Computed values

MACE-MPA-0 (machine-learned potential) gives MoV$_3$ (Cmcm) (remark: without LO-TO splitting) a highest optical phonon frequency at Γ of 286 cm-1.

HSE12s gives PdGe (P2$_1$3) (remark: without LO-TO splitting) a highest optical phonon frequency at Γ of 173 cm-1.

r2SCAN predicts that RbAsS2 (Cc) (remark: without LO-TO splitting) has a highest optical phonon frequency at Γ of 439 cm-1.

rigid-ion Morse (force field) predicts that ZrSrSi$_2$O$_7$ (Cmcm) (remark: without LO-TO splitting) has a highest optical phonon frequency at Γ of 1050 cm-1.

PBEsol gives vacancy-ordered double perovskite Cs2PtBr6 (Fm-3m) (remark: without LO-TO splitting) a highest optical phonon frequency at Γ of 231 cm-1.

PET-OMat-S+D3(BJ) (machine-learned potential) gives Zr$_3$SSe$_5$ (P3m1) ((0001) biaxial strain, ε$_∥$ = +2%, ε$_⊥$ = 0) (remark: without LO-TO splitting) a highest optical phonon frequency at Γ of 298 cm-1.

WC predicts that GaBP2 (P-4m2) (remark: without LO-TO splitting) has a highest optical phonon frequency at Γ of 670 cm-1.

PBEsol predicts that RuB (P$\bar{6}$m2) ((11$\bar{2}$0) biaxial strain, ε = +1.2%) (remark: without LO-TO splitting) has a highest optical phonon frequency at Γ of 537 cm-1.

PET-MAD-S 1.6 (machine-learned potential) gives ordered Sr$_{0.5}$Ba$_{0.5}$O$_2$ (C2/m) (remark: without LO-TO splitting) a highest optical phonon frequency at Γ of 891 cm-1.

r2SCAN gives Zn$_4$Mg$_2$SeTe$_5$ (P3m1) (remark: without LO-TO splitting) a highest optical phonon frequency at Γ of 299 cm-1.

PBEsol predicts that Sn$_2$LiBr$_5$ (P1) (remark: without LO-TO splitting) has a highest optical phonon frequency at Γ of 316 cm-1.

r2SCAN gives tetragonal Na2TlSbSe4 (I-42m) (at the lattice parameters of Na2TlPSe4) (remark: without LO-TO splitting) a highest optical phonon frequency at Γ of 261 cm-1.

PET-OMat-S (machine-learned potential) gives IrKS$_2$ (P3m1) (remark: without LO-TO splitting) a highest optical phonon frequency at Γ of 340 cm-1.

r2SCAN+D3(BJ) predicts that SiSSe (Ima2) (at 4 GPa) (remark: without LO-TO splitting) has a highest optical phonon frequency at Γ of 602 cm-1.

PBEsol predicts that Cu$_2$Ru$_3$Mo (P4/mmm) (remark: without LO-TO splitting) has a highest optical phonon frequency at Γ of 257 cm-1.

r2SCAN predicts that CuAu-I Ga$_{0.5}$Al$_{0.5}$As ((100) biaxial strain, ε = -0.75%) (remark: without LO-TO splitting) has a highest optical phonon frequency at Γ of 379 cm-1.